{"compound": "ScB3N4", "space_group": "P-43m", "system": "P-43m order", "method": "SCAN", "median energy of the optical transitions [eV]": 8.880}
{"compound": "Ga4NPAs2", "space_group": "P-4m2, no. 115", "method": "TASK", "median energy of the optical transitions [eV]": 5.457}
{"compound": "BaLa2PbO6", "space_group": "R-3, no. 148", "method": "r²SCAN", "median energy of the optical transitions [eV]": 7.862}
{"compound": "Ta3SBr7", "space_group": "Cm, no. 8", "system": "+1.5% [010] uniaxial strain", "method": "rev-vdW-DF2", "median energy of the optical transitions [eV]": 4.366, "energy relative to the unstrained cell [meV/atom]": 1.544, "uniaxial stress, positive in tension [GPa]": 1.383}
{"compound": "Na5InF8", "space_group": "I-4", "method": "sX-LDA", "remark": "doubtful: differences from other cells or methods may come from unequal k-meshes, smearings or other settings", "median energy of the optical transitions [eV]": 16.89}
{"compound": "Xe", "space_group": "Fmmm", "method": "LAK", "median energy of the optical transitions [eV]": 10.60}
{"compound": "Ruddlesden-Popper Ba2SnO4", "space_group": "I4/mmm", "system": "+2% uniaxial strain along [110]", "method": "PBEsol", "median energy of the optical transitions [eV]": 8.026, "energy relative to the unstrained cell [meV/atom]": 2.751, "uniaxial stress, positive in tension [GPa]": 2.857}
{"compound": "BaLi4Sb2", "space_group": "R-3m, no. 166", "system": "shear strain of +2.25% between the [0001] and [11-20] directions", "method": "r²SCAN", "median energy of the optical transitions [eV]": 3.707, "energy relative to the unstrained cell [meV/atom]": 0.735, "shear stress [GPa]": 0.468}
{"compound": "RuO4", "space_group": "C2/c", "method": "rev-vdW-DF2", "median energy of the optical transitions [eV]": 4.306}
{"compound": "AuCl3", "space_group": "P21/c", "system": "+4.5% shear strain between [001] and [010]", "method": "OFR2", "median energy of the optical transitions [eV]": 4.151}
{"compound": "Na4Y2ScInS8", "space_group": "C2/m, no. 12", "system": "ε_biax = +3% in the (100) plane", "method": "r²SCAN", "median energy of the optical transitions [eV]": 6.088, "energy relative to the unstrained cell [meV/atom]": 11.95, "mean in-plane stress, positive in tension [GPa]": 2.812}
{"compound": "KAuS2O8", "space_group": "P-1, no. 2", "method": "PBEsol", "median energy of the optical transitions [eV]": 7.886}